Crystal, Space group, System, Method, Remark, Result
YCl3 (yttrium chloride), "P63/m, No. 176", -, PBEsol+SOC, -, calculated direct band gap 3.932 eV
LaBaNaBr6, "P3, No. 143", "+1% biaxial strain parallel to (0001), zero out-of-plane strain", r²SCAN+D4, -, calculated direct band gap 3.587 eV
HgCd3S4, R3m, on the lattice of HgZn3S4, r2SCAN, -, calculated direct band gap 1.221 eV
KRbC2O2, "Cmcm, No. 63", under uniaxial strain of -1.5% in the [010] direction, HSE06, -, calculated direct band gap 3.470 eV; strain energy 1.271 meV per atom; uniaxial stress (tension positive) -1.300 GPa
YbRbSe2, "R-3m, No. 166", +0.5% biaxial strain parallel to (0001), HSE06, 4f levels left out, calculated direct band gap 3.646 eV; strain energy 0.402 meV per atom; half-trace of the in-plane stress tensor (compression negative) 0.428 GPa
C4F6, "R-3m, No. 166", at 6 gigapascals, LDA, -, calculated direct band gap 5.791 eV
BeNaKGeF6, "R3, No. 146", -, PBEsol, -, calculated direct band gap 4.891 eV
LaScAl2O6, P-3m1, -, GW (G0W0@r²SCAN), -, calculated direct band gap 6.002 eV; optical transition energy (median) 11.32 eV
Ir2NbYSb2, "Pmn21, No. 31", -, r²SCAN0, -, calculated direct band gap 2.617 eV
TiMg6O8, "Fm-3m, No. 225", "under uniaxial strain of +2% in the [001] direction, other dimensions fixed", HSE06, -, calculated direct band gap 5.573 eV; hole effective mass (harmonic mean over directions) 1.892 m_e; strain energy 2.972 meV per atom; uniaxial stress (tension positive) 4.613 GPa
Al3GaBP5, "R3m, No. 160", "+1% biaxial strain parallel to (10-10), zero out-of-plane strain", PBEsol, -, calculated direct band gap 0.905 eV
Al5InAs5Sb, "Cm, No. 8", under uniaxial strain of -0.8% in the [010] direction, MS1, -, calculated direct band gap 1.536 eV